Within PBE0-D3(BJ) on r2SCAN+rVV10 geometries, one Kr atom in a-La<sub>2</sub>Si<sub>2</sub>O<sub>7</sub> (guest in the most stable position of one cell, its centre 1.35 Å from the nearest atom of the empty glass, nearest guest–host pair Kr–O at 3.02 Å) (remark: not checked against measurements; a learned potential made the glass; bonds of the glass change; counted from a lower form of the glass) is found to have a ΔE<sub>sol</sub> (free gas → dissolved state, negative if exothermic) of 0.40 eV.
Within RPBE on rescaled r2SCAN geometries, interstitial P in PtAl2 [Fm-3m] (most stable site, P takes a site of Pt and pushes that atom out, P next to 8 Al, host Pt displaced off the lattice sites, P taken from P2 gas) (remark: not checked against measurements; the lowest interstitial has a host atom off its site, which may take a high barrier to reach; in the undisturbed crystal it would dissolve less, bind to vacancies much more strongly and perhaps move faster) is found to have a solution energy E<sub>sol</sub> excluding zero-point energy of -0.47 eV and a solution energy with zero-point vibrational energy (ZPVE) evaluated at the r2SCAN level of -0.46 eV.
A substitutional Be impurity at the Ni site in cubic Ni<sub>3</sub>Si [Pm-3m] (element-rich limits at μ<sub>i</sub> = μ<sub>i</sub>(pure element) or where a vacancy formation energy reaches zero, other compounds neglected) was studied in r²SCAN (remark: not checked against measurements), where its dissolution energy of Be from bulk Be (Ni-rich) equals -0.28 eV and its dissolution energy of Be from bulk Be (Si-rich) equals -0.86 eV.
A substitutional Zn impurity at the Ir site in orthorhombic IrSi [Pnma] was studied in RPBE on r2SCAN geometries (remark: not checked against measurements), where its solution energy of Zn relative to bulk Zn and bulk Ir equals 0.92 eV.